formula; space group; system; expt.; theory; remark; result
MgCd2; C2/m; (001) in-plane biaxial strain of +2%, no out-of-plane cell relaxation; -; DFT (PBE); -; mean density of states in a window of roughly ±0.2 eV centred on E_F 0.300 states/eV per atom
Zr2Ti3N5; C2/m; -; -; DFT (PBE); -; mean density of states in a window of roughly ±0.2 eV centred on E_F 0.423 states/eV per atom
Cr3Se4; -; sheet, +1% uniaxial strain along a shortest lattice vector; -; PW91; -; "mean density of states in a window of roughly ±0.2 eV centred on E_F 0.470 states/eV per atom; degree of spin polarisation around E_F 95.06 %; highest spin magnetic moment among all atomic sites 3.345 μB"
MoAs; I41md; -; -; DFT-LDA; -; "mean density of states in a window of roughly ±0.2 eV centred on E_F 0.696 states/eV per atom; Fermi velocity averaged over the Fermi surface 3.498 10⁵ m/s"
Ni3Cu3Sn2; Pm; -0.75% uniaxial strain along [001]; -; RPBE; -; mean density of states in a window of roughly ±0.2 eV centred on E_F 0.511 states/eV per atom
Pd4GeSi3; R3; -; -; LAK; -; mean density of states in a window of roughly ±0.2 eV centred on E_F 0.284 states/eV per atom
C15 YPt2; -; -; -; WC; -; mean density of states in a window of roughly ±0.2 eV centred on E_F 0.584 states/eV per atom
R8 Ge; -; -; -; GFN1-xTB (tight binding); -; "mean density of states in a window of roughly ±0.2 eV centred on E_F 0.089 states/eV per atom; relative energy ΔE vs. the lonsdaleite-type polymorph 147.1 meV per atom"
NiAs-type CrTe; -; (0001) in-plane biaxial strain of -3%, no out-of-plane cell relaxation; unstrained CrTe (NiAs type, P63/mmc): ordered moment 2.45 μB (for Cr); r2SCAN meta-GGA; -; "mean density of states in a window of roughly ±0.2 eV centred on E_F 0.527 states/eV per atom; Fermi velocity averaged over the Fermi surface 4.296 10⁵ m/s; degree of spin polarisation around E_F 39.22 %; highest spin magnetic moment among all atomic sites 3.606 μB"
SnReSe4; P3m1; at p = 2 GPa; -; rev-vdW-DF2; -; "mean density of states in a window of roughly ±0.2 eV centred on E_F 0.499 states/eV per atom; degree of spin polarisation around E_F 55.18 %; highest spin magnetic moment among all atomic sites 0.833 μB"
NiAg; R-3m; under uniaxial strain of +1.5% in the [0001] direction; -; WC; doubtful; mean density of states in a window of roughly ±0.2 eV centred on E_F 1.023 states/eV per atom
TiNbAl6; C2/m; -; -; revPBE; -; mean density of states in a window of roughly ±0.2 eV centred on E_F 0.327 states/eV per atom
α-Zr; -; -; -; AM05; -; mean density of states in a window of roughly ±0.2 eV centred on E_F 1.006 states/eV per atom
CSi5; I-4m2; +1.5% shear strain between [100] and [001]; -; DFT (PBE); -; mean density of states in a window of roughly ±0.2 eV centred on E_F 0.057 states/eV per atom
Sr2NbTiO6; P4/mmm; at p = 16 GPa; -; optB86b-vdW; -; mean density of states in a window of roughly ±0.2 eV centred on E_F 0.174 states/eV per atom
AgPb3; I4/mmm; +1.5% (100) biaxial strain; -; DFT (PBEsol); -; "mean density of states in a window of roughly ±0.2 eV centred on E_F 0.411 states/eV per atom; Fermi velocity averaged over the Fermi surface 9.897 10⁵ m/s; elastic strain energy 0.205 meV per atom; mean in-plane stress σ_∥ (positive = tensile) -0.014 GPa"
Sr; P63/mmc; -; -; DFT (PBEsol); -; "mean density of states in a window of roughly ±0.2 eV centred on E_F 1.281 states/eV per atom; Fermi velocity averaged over the Fermi surface 2.353 10⁵ m/s"
Ge2Ga2Se5; P-3m1; -; -; WC; -; mean density of states in a window of roughly ±0.2 eV centred on E_F 0.187 states/eV per atom
WMo5; P4/mmm; under uniaxial strain of -1.6% in the [001] direction; -; DFT (PBEsol); -; "mean density of states in a window of roughly ±0.2 eV centred on E_F 0.564 states/eV per atom; elastic strain energy 5.275 meV per atom; tension-positive uniaxial stress -6.882 GPa"
Al4P3As; R-3m; -; -; RPBE; -; mean density of states in a window of roughly ±0.2 eV centred on E_F 0.289 states/eV per atom
C2Si3; R-3m; -; -; DFT-LDA; -; mean density of states in a window of roughly ±0.2 eV centred on E_F 0.223 states/eV per atom
MnRuCo2Pb2; P-3m1; under uniaxial strain of -0.75% in the [1-100] direction; -; revPBE; -; "mean density of states in a window of roughly ±0.2 eV centred on E_F 0.548 states/eV per atom; degree of spin polarisation around E_F 18.12 %; highest spin magnetic moment among all atomic sites 3.368 μB"
CaZrNi6B; P4mm; -; -; DFT (PBEsol); -; mean density of states in a window of roughly ±0.2 eV centred on E_F 0.415 states/eV per atom
PdAg; Pm; -; -; RPBE; -; mean density of states in a window of roughly ±0.2 eV centred on E_F 0.531 states/eV per atom
Sr2RuNbO6; P4/mmm; -; -; DFT (PBE); -; "mean density of states in a window of roughly ±0.2 eV centred on E_F 0.245 states/eV per atom; highest spin magnetic moment among all atomic sites 0.882 μB"
Ti2VMoSi4; Pmm2; -; -; DFT (PBE); -; mean density of states in a window of roughly ±0.2 eV centred on E_F 0.608 states/eV per atom
MoGeSi; Cmcm; +2% (010) biaxial strain; -; DFT (PBE); doubtful; mean density of states in a window of roughly ±0.2 eV centred on E_F 0.129 states/eV per atom
WTaIrPt; Pmm2; at p = 4 GPa; -; DFT (PBEsol); -; "mean density of states in a window of roughly ±0.2 eV centred on E_F 0.644 states/eV per atom; Fermi velocity averaged over the Fermi surface 4.358 10⁵ m/s"
purple plague (AuAl2); Fm-3m; -; -; DFT (PBEsol); -; "mean density of states in a window of roughly ±0.2 eV centred on E_F 0.303 states/eV per atom; Fermi velocity averaged over the Fermi surface 10.98 10⁵ m/s"
TiWCr2C2; P4mm; under uniaxial strain of -1.5% in the [110] direction; -; vdW-DF-cx; -; mean density of states in a window of roughly ±0.2 eV centred on E_F 0.599 states/eV per atom
K2WAuF6; Fm-3m; -; -; SCAN; doubtful: a missing or small moment may come from starting with too little spin, or none; mean density of states in a window of roughly ±0.2 eV centred on E_F 1.113 states/eV per atom
Al2Ga2NAs3; Pm; -; -; DFT (PBEsol); -; mean density of states in a window of roughly ±0.2 eV centred on E_F 0.033 states/eV per atom